formula & space group & system & theory & density of states N(E) averaged over approximately EF ± 0.4 eV [states/eV per atom] & spin polarization near the Fermi level [%] & total spin magnetic moment of the cell [Bohr magnetons] & maximum local spin moment [Bohr magnetons] \\
\hline
MoPd12Sn3 & P4/mmm & tin-site lead (site 1 of 2), 1 out of 6 & DFT (LDA) & 0.550 & 8.98 & 1.431 & 0.541 \\